| Crystal | Space group | Case | Functional | Theoretical smallest direct gap [eV] | expt. |
|---|---|---|---|---|---|
| ordered Mg$_{0.4}$Hg$_{0.6}$S$_{0.2}$Te$_{0.8}$ | Cm, monoclinic | at the lattice parameters of Mg$_{2}$Cd$_{3}$STe$_{4}$ | HSE06@PBE | 0.933 | - |
| K$_{2}$Na$_{2}$OCl$_{2}$ | I4/mmm, tetragonal | - | HSE06@PBE | 2.708 | - |
| Mo3WSe8 | Imm2 | +2.4% biaxial strain in the (010) plane | DFT (LDA) | 1.097 | - |
| tetragonal barium titanium oxide | - | under biaxial strain of -2% in the (001) plane | hybrid DFT (HSE06) | 3.963 | unstrained BaTiO3 (tetragonal, P4mm): smallest direct gap 3.05 eV (single crystal, 298 K, from k^2 extrapolation, optical absorption edge) |
| SnO$_{2}$ (stannic oxide) | P4$_{2}$/nmc, tetragonal | - | GW (G0W0 from LDA) | 2.134 | SnO2 (tetragonal, P42/mnm): band gap 3.6 eV |
| CaLa$_{2}$S$_{4}$ (calcium lanthanum sulphide) | I-42d, tetragonal | under biaxial strain of +1% in the (001) plane | DFT-PBEsol | 2.112 | unstrained CaLa2S4 (Th3P4 type, I-43d): band gap 2.7 eV (powder) |
| Mg$_{2}$Cd$_{2}$CaZnS$_{6}$ | Cm, monoclinic | - | DFT (LDA) | 1.904 | - |
| Cs$_{2}$LiYF$_{6}$ | Fm-3m, cubic | - | PBE0@PBE | 10.95 | - |